When LiTiRhSi (F4̄3m, no. 216) is calculated with PET-OMAD-S (machine-learned potential), the bulk modulus B_0 is 153 GPa. When Au₂TiSe₃ (Imm2, no. 44) is calculated with MS2, the mean atomic volume is 23.6 Å3/atom. We ran HISS on Ga₄NP₂Sb (P3m1, no. 156) (+1% [11̄00] uniaxial strain) and found that its mean atomic volume is 19.6 Å3/atom. We ran r2SCAN on TaNb₃As₂P₂ (Cm, no. 8) (under biaxial strain of -2.4% in the (001) plane) and found that its calculated bandgap is 0.00 eV. When Hg₂Zn₂Se₃Te (Pm, no. 6) is calculated with r2SCAN, the E_f is -0.47 eV per atom. When Na₂LiAc₃Sb₃H₃ (R32, no. 155) is calculated with PBEsol (remark: doubtful), the low-frequency dielectric constant is 22.9. We ran optB88-vdW on Sn3S2Se4 (P3m1) (+1% uniaxial strain along [0001], other dimensions held) and found that its calculated bandgap is 0.59 eV. We ran LDA on CuAuSn (I4/mmm) and found that its density of states within about 0.2 eV of the Fermi energy is 0.284 states/eV per atom. We ran r2SCAN on AgInS₂ (Pmn2₁, no. 31) and found that its density of states within about 0.2 eV of the Fermi energy is 0.041 states/eV per atom. When Cd₂Hg₃SSeTe₃ (Cm, no. 8) is calculated with PBEsol, the transverse elastic wave velocity in the polycrystal is 1.432 km s⁻¹ and the Θ_D (elastic) is 152.6 K. When NaLiCdTiO₄ (I4̄, no. 82) is calculated with CHGNet 0.3.0 (machine-learned potential), the mean atomic volume is 14.0 Å3/atom. We ran HSE06+D3(BJ) on HfSnPtSe6 (R3) and found that its calculated bandgap is 1.10 eV. When InGaF₆ (R3̄, no. 148) is calculated with PBEsol, the mean atomic volume is 13.3 Å3/atom. When MgSrRh4 (F-43m) is calculated with PET-OMAD-S (machine-learned potential), the lowest ω_opt(Γ) (< 0 if imaginary) is 54.01 cm⁻¹. When MgCd₂Sc₆Zn₃ (Cmmm, no. 65) is calculated with r2SCAN, the avg. distance from Cd to its 14 NNs is 3.233 Å. We ran r2SCAN+D3(BJ)-ATM on ZnHfO₃ (R3c, no. 161) and found that its lowest ω_opt(Γ) (< 0 if imaginary) is 84.64 cm⁻¹, its mean high-frequency relative permittivity is 4.380, its long-wavelength index of refraction (isotropic average) is 2.093 and its optical birefringence (extraordinary minus ordinary) is -0.032.